Task: estimate the r2SCAN + Landauer transport result for the N-terminated rock-salt TiN(111) / bcc W(110) junction (listed from the bottom up, matched at 9:10 surface cells, strained by up to 0.9%, close-packed rows parallel) (remark: this method missed its lab check on sharp joins of pure metals; an idealized interface).
Answer: specific resistance (resistance × area) 1.49 fΩ m², average interface reflection coefficient for electrons coming from the TiN below 69.5 %, mean reflection coefficient for electrons arriving from the top W layer 50.6 % and G/A (Landauer) 0.4032 ×10¹⁵ S/m²

Task: estimate the PBEsol + Landauer transport result for the Σ17 (530)[001] symmetric tilt grain boundary in C11b WSi2 (remark: the same calculation in r2SCAN missed its lab check on pure metals' clean boundaries; sensitive to the cell, as the crystal has few channels).
Answer: specific resistance (resistance × area) 8.39 fΩ m², mean electron reflection probability 53.6 % and G/A (Landauer) 0.06393 ×10¹⁵ S/m²

Q: What does r2SCAN + Landauer transport give for the Σ11 (441)/(-2-25)[1-10] asymmetric tilt grain boundary in bcc W (remark: this method missed its lab check; may not be converged)?
A: The specific resistance (resistance × area) is 1.81 fΩ m², the average electron reflection coefficient, incident from the (441) grain is 59.4 %, the average electron reflection coefficient, incident from the (2̄2̄5) grain is 60.9 % and the G/A (Landauer) is 0.3312 ×10¹⁵ S/m².

Task: estimate the r2SCAN + Landauer transport result for the Σ31 (7-32)[11-2] symmetric tilt grain boundary in fcc Rh (remark: this method missed its lab check).
Answer: specific resistance (resistance × area) 0.331 fΩ m², mean electron reflection probability 43.8 % and G/A (Landauer) 1.323 ×10¹⁵ S/m²

Task: estimate the PBEsol + Landauer transport result for the Si-terminated fluorite CoSi2(111) / 3 atomic planes of Ta-terminated rock-salt TaN(111) / Si-terminated fluorite CoSi2(111) junction (listed from the bottom up, matched at 9:13:9 surface cells, strained by up to 0.4%, each crystal's close-packed rows turned from the last one's by 14° then 14°, the two leads aligned) (remark: the same calculation in r2SCAN missed its lab check on sharp joins of pure metals; an idealized interface).
Answer: specific resistance (resistance × area) 2.55 fΩ m², mean electron reflection probability 68.2 % and G/A (Landauer) 0.2670 ×10¹⁵ S/m²

Q: What does PBEsol + Landauer transport give for the Σ51 (551)[1-10] symmetric tilt grain boundary in rock-salt ZrN (remark: the same calculation in r2SCAN missed its lab check on pure metals' clean boundaries)?
A: The specific resistance (resistance × area) is 0.634 fΩ m², the mean electron reflection probability is 41.9 % and the G/A (Landauer) is 0.6611 ×10¹⁵ S/m².

Task: estimate the PBEsol + Landauer transport result for the hcp Ru(0001) / 12.3 B atoms per nm² / hcp Ru(0001) junction (listed from the bottom up, close-packed rows parallel) (remark: the same calculation in r2SCAN missed its lab check on sharp joins of pure metals; an idealized interface).
Answer: specific resistance (resistance × area) 0.582 fΩ m², mean electron reflection probability 49.6 % and G/A (Landauer) 0.8521 ×10¹⁵ S/m²

Q: What does r2SCAN + Landauer transport give for the junction with 3.4 O atoms per nm² sandwiched between (001)-oriented C54 TiSi₂ electrodes (listed from the bottom up, close-packed rows parallel, with a the shortest axis and c the longest) (remark: this method missed its lab check on sharp joins of pure metals; an idealized interface)?
A: The specific resistance (resistance × area) is 1.21 fΩ m², the mean electron reflection probability is 39.4 % and the G/A (Landauer) is 0.3262 ×10¹⁵ S/m².

Task: estimate the r2SCAN + Landauer transport result for the Σ19 (532)[-111] symmetric tilt grain boundary in CsCl-type RhAl (remark: this method missed its lab check on pure metals' clean boundaries; may not be converged).
Answer: specific resistance (resistance × area) 3.36 fΩ m², mean electron reflection probability 58.9 % and G/A (Landauer) 0.1752 ×10¹⁵ S/m²

Q: What does LAK + Landauer transport give for a twin boundary on the (310) plane of MnP-type NiSi (remark: the same calculation in r2SCAN missed its lab check on pure metals' clean boundaries)?
A: The specific resistance (resistance × area) is 1.11 fΩ m², the mean electron reflection probability is 40.6 % and the G/A (Landauer) is 0.3654 ×10¹⁵ S/m².

Task: estimate the r2SCAN + Landauer transport result for the asymmetric 35.4° grain boundary (1 -4 1)/(-11 -4 5) (Σ27) in fcc Au (remark: this method missed its lab check; a form of nearly equal energy has another resistance).
Answer: specific resistance (resistance × area) 0.223 fΩ m², average electron reflection coefficient, incident from the (1 4̄ 1) grain 16.7 %, average electron reflection coefficient, incident from the (1̄1 4̄ 5) grain 16.1 % and G/A (Landauer) 0.7350 ×10¹⁵ S/m²

Task: estimate the r2SCAN + Landauer transport result for the bcc Mo(110) / 1 atomic plane of hcp Ti(0001) / bcc Mo(110) junction (listed from the bottom up, matched at 15:14:15 surface cells, strained by up to 0.9%, close-packed rows parallel) (remark: this method missed its lab check on sharp joins of pure metals; an idealized interface; a layer is distorted or partly rebuilt).
Answer: specific resistance (resistance × area) 0.733 fΩ m², mean electron reflection probability 45.7 % and G/A (Landauer) 0.6243 ×10¹⁵ S/m²